Calculated properties

Formula & Space group & Case & Method & Result \\
\hline
Sr$_{2}$TiTaO$_{6}$ & Fm-3m & neutral vacancy on the Sr sublattice (V$_{\mathrm{Sr}}$), 30-atom cell & DFT (r2SCAN) & density of states within about 0.4 eV of the Fermi level 0.172 states/eV per atom \\
Ti8Al2C3N3 & P3m1 & Nb substituting for Ti (site 4 of 8), 4.17% Nb & HISS & density of states within about 0.4 eV of the Fermi level 0.292 states/eV per atom \\
CaPt5Sb & P-1 & - & vdW-DF-C09 & density of states within about 0.4 eV of the Fermi level 0.625 states/eV per atom \\
Zr$_{4}$Mo$_{4}$CN$_{7}$ & Pm & neutral vacancy on the N sublattice (V$_{\mathrm{N}}$) (site 1 of 7), 32-atom cell & DFT (PBEsol) & density of states within about 0.4 eV of the Fermi level 0.422 states/eV per atom \\
V$_{12}$AuSi$_{3}$ & Pmmm & - & hybrid DFT (HSE06) & density of states within about 0.4 eV of the Fermi level 0.799 states/eV per atom \\
ZrCoSi$_{3}$ & Cmmm & neutral vacancy on the Co sublattice (V$_{\mathrm{Co}}$), 50-atom cell & DFT (PBEsol) & density of states within about 0.4 eV of the Fermi level 0.309 states/eV per atom \\
NbCr$_{2}$ & I4$_{1}$/amd & - & BEEF-vdW & density of states within about 0.4 eV of the Fermi level 1.153 states/eV per atom \\
SiSn & Fmmm & neutral vacancy on the Sn sublattice (V$_{\mathrm{Sn}}$), 32-atom cell & HISS & density of states within about 0.4 eV of the Fermi level 0.154 states/eV per atom \\
HfMo$_{2}$N$_{3}$ & P6$_{3}$22 & - & WC & density of states within about 0.4 eV of the Fermi level 0.413 states/eV per atom \\
ZrPd$_{4}$Al$_{3}$ & R-3m & Ta-for-Zr substitution (Ta$_{\mathrm{Zr}}$), 1 in 4 & TM & density of states within about 0.4 eV of the Fermi level 0.519 states/eV per atom \\
Ni$_{6}$Sb & P4/mmm & Co-for-Ni substitution (Co$_{\mathrm{Ni}}$) (site 2 of 3), 1 in 24 & PBEsol+SOC & density of states within about 0.4 eV of the Fermi level 1.301 states/eV per atom; net spin moment of the cell 9.265 μB; largest spin moment on one atom 1.824 μB; largest orbital moment on one atom, in size 0.081 μB \\
TaMo3W4B4 & Amm2 & - & hybrid DFT (HSE06) & density of states within about 0.4 eV of the Fermi level 0.398 states/eV per atom \\
TaMo$_{3}$Si$_{2}$Ge$_{6}$ & Pm & W-for-Mo substitution (W$_{\mathrm{Mo}}$) (next to 5 Ge and 4 Si), 1 in 6 & MVS & density of states within about 0.4 eV of the Fermi level 0.198 states/eV per atom \\
Mg$_{12}$AuIn$_{3}$ & P4/mmm & Tl-for-In substitution (Tl$_{\mathrm{In}}$) (site 1 of 2), 1 in 6 & DFT (r2SCAN) & density of states within about 0.4 eV of the Fermi level 0.402 states/eV per atom \\
Ni2CuIn & I-4m2 & neutral Cu vacancy, 32-atom cell & DFT (PBEsol) & density of states within about 0.4 eV of the Fermi level 0.826 states/eV per atom \\
Ca2Ni3CuGa4 & P-4m2 & neutral Ni vacancy (4-fold site), 30-atom cell & r2SCAN+rVV10 & density of states within about 0.4 eV of the Fermi level 0.515 states/eV per atom \\